DFT results

Ti-doped InP (F-43m, 6.1×10²⁰ cm⁻³, 3.12% of In sites substituted), q = 0 dopants in a periodic supercell, undoped-host r2SCAN+rVV10 lattice parameters, -42m site symmetry, scalar-relativistic by DFT-r2SCAN (remark: not checked against measurements; another form is close in energy, and other methods may prefer it) => mean energy of the lowest Ti d majority-channel level in the conduction band above the VB edge 1.30 eV, bottom of the lowest majority-spin Ti d level in the conduction band, above the valence band edge 1.25 eV, top of the lowest Ti d level in the majority-spin channel of the conduction band above the valence band maximum 1.34 eV, filling fraction of the lowest majority-spin Ti d level resonant with the conduction band 0.0 %, percentage of the lowest majority-spin Ti d level in the conduction band residing on Ti 75 %